Computed values

When the Hf2SiAsTe2 (001) surface (P-4m2) is calculated with r2SCAN, the electron work function is 4.44 eV.

We ran r2SCAN on LiZnGaGeP2S2 (P-4) and found that its average sound velocity vm is 3.48 km s⁻¹, its longitudinal sound velocity along the fastest direction is 6.22 km s⁻¹, its min. single-crystal sound speed (all directions) is 2.70 km s⁻¹, its characteristic acoustic impedance of the polycrystalline material is 19.7 MRayl and its Cahill's glass limit of the phonon thermal conductivity at 300 K is 0.81 W m-1 K-1.

When RbCoMn2O6 (P-31m) (temperature: 300) is calculated with r2SCAN+U (remark: without scattering by spins), the phonon thermal conductivity κph in the direction where it is highest, from the Boltzmann equation with r2SCAN+U at 300 K is 38.48 W m-1 K-1, the orientation-averaged κph at 300 K with all elements monoisotopic (Boltzmann transport, r2SCAN with a Hubbard U correction) is 26.23 W m-1 K-1, the r2SCAN+U phonon thermal conductivity in the a direction at 300 K from Boltzmann transport theory is 38.48 W m-1 K-1, the b-axis κL at 300 K from the phonon BTE with r2SCAN+U is 38.48 W m-1 K-1 and the κL along c at 300 K (r2SCAN+U, phonon BTE) is 1.58 W m-1 K-1.

We ran HSE06 on Bi4MgS7 (P-3m1) and found that its calculated band-gap energy is 1.39 eV.